Computed values

Crystal; Space group; System; Theory; Remark; Result; measured
NbWS2Se2; -; sheet, +1.6% biaxial strain in its plane; GFN1-xTB (tight binding); -; "mean density of states in a window of roughly ±0.2 eV centred on EF 0.822 states/eV per atom; strain energy Es 4.989 meV atom⁻¹; mean in-plane stress (σxx + σyy)/2 (negative in compression) 1.375 N/m"; -
rock-salt LaAs; Fm-3m; -; MACE-MPA-0 (machine-learned potential); -; "GH 42.79 GPa; aggregate Young's modulus Y (VRH) 104.4 GPa; second-order elastic constant C11 145.5 GPa; second-order elastic constant C12 20.31 GPa; second-order elastic constant C44 33.03 GPa; Poisson's ratio νH in the Hill approximation 0.220"; -
MnO; R-3m; +2% uniaxial strain along [11-20]; PET-OMat-S (machine-learned potential); doubtful; "strain energy Es 2.278 meV atom⁻¹; uniaxial stress (tension positive) 3.180 GPa"; -
ordered Ge2.5Si0.5N4; I-4; (001)-plane biaxial strain: -1.2%; DFT-LDA; doubtful; hole eff. mass (directional harmonic avg.) 1.408 m₀; -
tin titanium oxide (SnTi3O8); P3m1; -; RPBE; -; calculated lowest direct bandgap 3.533 eV; -
platinum monobismuthide; P6_3/mmc; with the lattice vectors of PtSb; DFT (PBE); -; "mean density of states in a window of roughly ±0.2 eV centred on EF 0.442 states/eV per atom; average vF 8.867 10⁵ m/s"; -
Ga3AlN4; P3m1; -; PET-OMAD-S+D3(BJ) (machine-learned potential); -; V/N 11.0 Å³/atom; -
hafnium oxide; P4_2/nmc; +3% biaxial strain in (110), no Poisson relaxation; DFT (PBE); -; "lowest zone-center optical phonon frequency (negative if imaginary) -62.11 1/cm; ε∞ (isotropic average) 4.973"; unstrained HfO2 (phase not stated): electronic permittivity = 4 (from refractive index squared)
ordered In0.4Ga0.2Al0.4P; Cm; (001)-plane biaxial strain: -1%; DFT (PBE); -; calculated electronic band gap 1.53 eV; -
PbBi2SnO6; R3; -; HSE06 hybrid DFT; -; calculated lowest direct bandgap 3.351 eV; -
Ga3Al3N5P; Cm; -1.5% biaxial strain in the (001) plane; DFT (PBEsol); -; V/N 12.0 Å³/atom; -
GeSb2Se4; -; sheet; HSE06@PBE; doubtful; electron affinity χ 4.57 eV; -
HfSSe; R3m; under uniaxial strain of -1% in the [1-100] direction; DFT (PBE); doubtful: the gap is so narrow that the bands may be inverted; electron band mass 0.26 m₀; -
MgZnSe2; P3m1; -; r2SCAN meta-GGA; -; calculated lowest direct bandgap 2.298 eV; -
ordered WTe1.5S0.5; -; two-dimensional crystal; DFT (PBEsol); -; enthalpy of formation -0.26 eV/atom; -
ordered Sn0.5Ge0.5O; P4/nmm; -; PBE0@PBE; -; calculated electronic band gap 2.17 eV; -